First-principles data

formula	system	functional	remark	result
a-In–Ga–Zn–O with cation ratio In:Ga:Zn = 10:1:1	In atom (bonded to 6 O at 2.09 to 2.40 Å) (the lower in coupling of 2 such), pristine, quenched model 6	r2SCAN with semicore states	such values missed their lab check, which had only other elements; a learned potential made the glass	¹¹⁵In C_Q -162 MHz
amorphous In-Zn oxide (In:Zn = 2:1)	In atom (bonded to 5 O; 3.92 Å from the defect) at an O vacancy (charge +2; the missing O was bonded to 3 In; nearest metals In at 2.0 Å, In at 2.0 Å, In at 2.2 Å, In at 3.4 Å and In at 3.4 Å)	LAK on r2SCAN geometries	such values missed their lab check, which had only other elements; a learned potential made the glass	¹¹⁵In C_Q 207 MHz
a-InGaO (In:Ga = 1:2)	In atom (bonded to 6 O; 2.55 Å from the defect) at interstitial H (charge +1; as a hydroxyl; nearest metals Ga at 2.4 Å, Ga at 2.5 Å, In at 2.5 Å, Ga at 2.6 Å and In at 2.8 Å)	LAK on r2SCAN geometries	such values missed their lab check, which had only other elements; a learned potential made the glass	¹¹⁵In C_Q -218 MHz
a-In–Ga–Zn–O with cation ratio In:Ga:Zn = 2:1:3	In atom (with a share of the trapped electrons; neighbours O at 2.10, 2.16, 2.18 and 2.20 Å; nearest metal Zn at 3.10 Å; 1.94 Å from the defect) at an O vacancy (charge 0; the missing O was bonded to 3 In and 1 Zn; nearest metals Zn at 1.9 Å, In at 1.9 Å, In at 2.1 Å, In at 2.3 Å and Ga at 3.3 Å)	LAK on r2SCAN geometries	such values missed their lab check, which had only other elements; a learned potential made the glass	¹¹⁵In C_Q -131 MHz; quadrupolar asymmetry parameter ηQ 0.77
a-InZnO (In:Zn = 5:1)	In atom (neighbours O at 2.08, 2.13, 2.15, 2.18 and 2.21 Å; H at 1.89 Å; nearest metal Zn at 3.13 Å; 1.89 Å from the defect) at an O vacancy with one H 4.1 Å away (charge +1; as H on metal; the missing O was bonded to 4 In; the metals nearest to the vacant site are In at 2.2 Å, In at 2.3 Å, In at 2.5 Å, In at 2.7 Å and Zn at 2.9 Å)	HSE06 on r2SCAN geometries	such values missed their lab check, which had only other elements; a learned potential made the glass	¹¹⁵In C_Q 151 MHz; quadrupolar asymmetry parameter ηQ 0.59
a-In–Ga–Zn–O with cation ratio In:Ga:Zn = 3:1:1	In atom (bonded to 5 O at 2.06 to 2.17 Å), pristine, quenched model 5	r2SCAN with semicore states	such values missed their lab check, which had only other elements; a learned potential made the glass; the sign means little, as η is near 1	¹¹⁵In C_Q -206 MHz
amorphous In-Ga-Zn oxide (In:Ga:Zn = 2:3:1)	In atom (with a share of the trapped electrons; neighbours O at 2.21, 2.26, 2.50 and 2.52 Å; nearest metal In at 2.91 Å; 2.82 Å from the defect) at interstitial H (charge -1; as a hydroxyl; nearest metals Ga at 2.3 Å, Ga at 2.3 Å, Ga at 2.7 Å, In at 2.8 Å and In at 2.9 Å)	LAK on r2SCAN geometries	such values missed their lab check, which had only other elements; a learned potential made the glass; metals trap two of the electrons, and in HSE06 such forms are almost never as stable as charge +1	¹¹⁵In C_Q -349 MHz; quadrupolar asymmetry parameter ηQ 0.14
low-density amorphous InGaZnO₄ (5.53 g/cm³)	In atom (bonded to 5 O; 3.74 Å from the defect) at an O vacancy with one H 4.3 Å away (charge +1; as H on metal; the missing O was bonded to 3 Ga and 1 Zn; the metals nearest to the vacant site are Ga at 2.1 Å, Zn at 2.2 Å, Ga at 2.4 Å, Ga at 2.5 Å and Ga at 3.1 Å)	r²SCAN	such values missed their lab check, which had only other elements; a learned potential made the glass; the structure isn't a minimum in HSE06	¹¹⁵In C_Q 242 MHz; quadrupolar asymmetry parameter ηQ 0.87
a-InGaO (In:Ga = 2:1)	In atom (bonded to 6 O; to 7 O without the defect; 2.16 Å from the defect) at an O vacancy (charge +2; the missing O was bonded to 2 In and 1 Ga; nearest metals Ga at 2.0 Å, In at 2.2 Å, In at 2.6 Å, In at 3.0 Å and Ga at 3.4 Å)	LAK on r2SCAN geometries	such values missed their lab check, which had only other elements; a learned potential made the glass	¹¹⁵In C_Q -183 MHz
a-InGaO (In:Ga = 3:1)	In atom (bonded to 5 O; 4.00 Å from the defect) at an O vacancy holding two H (charge +2; as one H on metal and a hydroxyl; the missing O was bonded to 3 In and 1 Ga; nearest metals In at 2.1 Å, Ga at 2.2 Å, In at 2.2 Å, In at 2.5 Å and In at 3.4 Å)	HSE06 on r2SCAN geometries	such values missed their lab check, which had only other elements; a learned potential made the glass	¹¹⁵In C_Q 309 MHz
a-In–Ga–Zn–O with cation ratio In:Ga:Zn = 1:3:6	In atom (bonded to 6 O; 3.45 Å from the defect) at an O vacancy (charge +2; the missing O was bonded to 1 Ga and 3 Zn; nearest metals Zn at 2.0 Å, Zn at 2.0 Å, Ga at 2.2 Å, Zn at 2.8 Å and Ga at 3.0 Å)	r²SCAN	such values missed their lab check, which had only other elements; a learned potential made the glass; includes a lasting rearrangement of the glass	¹¹⁵In C_Q 234 MHz; quadrupolar asymmetry parameter ηQ 0.31
amorphous In-Ga-Zn oxide (In:Ga:Zn = 4:1:1)	In atom (bonded to 6 O; 3.73 Å from the defect) at interstitial H (charge -1; as H on metal; nearest metals Zn at 1.7 Å, In at 1.9 Å, In at 3.1 Å, Zn at 3.2 Å and In at 3.2 Å)	HSE06 on r2SCAN geometries	such values missed their lab check, which had only other elements; a learned potential made the glass; usually not the lowest form at this charge	¹¹⁵In C_Q 122 MHz